{"formula": "GaAs (gallium monoarsenide)", "sg": "No. 216", "case": "ordered Te-for-As substitution (1 per 8 As sites), neutral Ga8As7Te supercell, space group F-43m, uniaxial tension along [111], all other stress components relaxed", "xc": "DFT-PBEsol", "σ_true (tension, ε = 1%) [GPa]": 0.47, "σ_true (tension, ε = 2.5%) [GPa]": 1.77, "σ_true (tension, ε = 5%) [GPa]": 3.96, "σ_true (tension, ε = 7.5%) [GPa]": 6.10, "σ_true (tension, ε = 10%) [GPa]": 7.95, "σ_true (tension, ε = 12.5%) [GPa]": 9.33}
{"formula": "Rh", "sg": "Fm-3m", "case": "in uniaxial strain normal to (110), lateral lattice held", "xc": "DFT-r2SCAN", "remark": "run without spin, though a magnetic state lies lower at the highest stress", "σ_true (tension, ε = 1.2%) [GPa]": 5.86, "σ_true (tension, ε = 3%) [GPa]": 13.3, "σ_true (tension, ε = 6%) [GPa]": 22.6, "σ_true (tension, ε = 9%) [GPa]": 28.4}